First-principles data

r²SCAN+rVV10 run on BaVN2 (P4/nmm), no spin finished: average volume per atom = 15.0 Å^3/atom
r²SCAN+rVV10 run on AsO₂ (Pnma, No. 62) finished: formation energy per atom = -1.24 eV per atom [measured: As2O4 (phase not stated): formation enthalpy -734.3 kJ/mol (298 K)]
r²SCAN+rVV10 run on Ni₅S₈ (F-43m, No. 216) finished: calculated density = 4.49 g/cm³, energy relative to competing phases = 65 meV atom⁻¹, atomization energy per atom = 4.20 eV per atom, density of states at the Fermi level = 0.41 per eV per atom
HSE06 with spin-orbit coupling where it matters, averaged at 300 K, over all directions run on As₂BaP (C2/m, No. 12), carriers: holes finished: avg. m_h* at the HSE06 level = 0.29 mₑ
r2SCAN run on BiNaTe₂(0001) surface (R-3m, No. 166) finished: surface formation energy = 0.34 J/m^2
r²SCAN+rVV10 run on CdSiN2 (Pna21), (100) surface finished: surface formation energy = 1.95 J/m^2
r²SCAN+rVV10 run on Sc2CO (R-3m) finished: bulk modulus K = 176 GPa
r2SCAN run on FeGeMn (P-3m1, No. 164) finished: bulk modulus K = 96 GPa